{"formula": "Pt1 S3 Se1 Ti1", "case": "2D form, on the lattice of SnPtS3Se", "xc": "r2SCAN", "calculated smallest direct gap [eV]": 1.019}
{"formula": "double perovskite Ba2ScNbO6", "xc": "MACE-MPA-0 (machine-learned potential)", "heat of formation [eV per atom]": -3.22}
{"formula": "Fe2 Ni1 Ru1", "sg": "P4/mmm, #123", "xc": "PBE", "average DOS within approximately ±0.2 eV of the Fermi level [states/eV per atom]": 1.692, "mean carrier speed at the Fermi energy [10⁵ m/s]": 1.841, "degree of spin polarisation around EF [%]": -24.49, "highest spin magnetic moment among all atomic sites [μ_B]": 2.723}
{"formula": "ordered SnS1.25Se0.75", "sg": "Cm, #8", "case": "Cm order with 54% unlike pairs", "xc": "LDA", "mean atomic volume [A^3/atom]": 22.7}
{"formula": "YLi2B2C", "sg": "I4/mmm", "xc": "PBEsol", "lowest optical-branch frequency at the BZ center (negative for an imaginary mode) [cm^-1]": 152.4}
{"formula": "CsBaInP2", "sg": "P-4m2", "xc": "PET-OMAD-S (machine-learned potential)", "mean atomic volume [A^3/atom]": 40.4}
{"formula": "Ni2Zn2SbAs", "sg": "P4mm", "xc": "PBEsol", "mean atomic volume [A^3/atom]": 14.6}
{"formula": "Mg2Pb2SeTe3", "sg": "Fmm2", "xc": "r2SCAN", "remark": "doubtful", "hole conductivity effective mass (directional harmonic mean) [m₀]": 0.445}
{"formula": "CuAl3", "sg": "Cmmm", "xc": "EAM (force field)", "mean atomic volume [A^3/atom]": 15.5}
{"formula": "zinc-blende Si0.5Ge0.5", "xc": "PBE", "G_VRH [GPa]": 55.99, "polycrystalline Young's modulus (Hill) [GPa]": 134.1, "total-energy difference E − E_Imm2 [meV per atom]": 9.04, "Hill-averaged Poisson ratio": 0.198, "estimated Vickers hardness (empirical correlation) [GPa]": 8.455}
{"formula": "KRbY2Cd2As4", "sg": "Cm", "case": "+3% biaxial strain in the (001) plane, other dimensions held", "xc": "PET-OMAD-S+D3(BJ) (machine-learned potential)", "total energy per atom referenced to zero strain [meV per atom]": 14.79, "average in-plane stress (σxx + σyy)/2 (tensile > 0) [GPa]": 2.915}
{"formula": "Ge1 O7 Sc2 Si1", "sg": "Cm, #8", "case": "-0.8% biaxial strain in the (001) plane", "xc": "PBEsol", "mean atomic volume [A^3/atom]": 11.8}
{"formula": "ordered Sn0.125Ge0.125Si0.75", "sg": "R3m, #160", "xc": "PBE", "θD from elastic constants [K]": 461.6}
{"formula": "Co1 Ni2 Pd3", "sg": "C2/m, #12", "case": "-4.5% uniaxial strain along [001], other dimensions held", "xc": "PBEsol", "average DOS within approximately ±0.2 eV of the Fermi level [states/eV per atom]": 1.162, "degree of spin polarisation around EF [%]": -73.01, "highest spin magnetic moment among all atomic sites [μ_B]": 1.869}
{"formula": "Cs2HF", "sg": "R-3m", "case": "+2.4% uniaxial strain along [0001]", "xc": "PET-OMAD-S+D3(BJ) (machine-learned potential)", "mean atomic volume [A^3/atom]": 26.9}
{"formula": "Br1 Cr1 Li1 P1", "sg": "P3m1, #156", "case": "+1.5% biaxial strain in the (0001) plane", "xc": "PBEsol", "mean atomic volume [A^3/atom]": 17.7}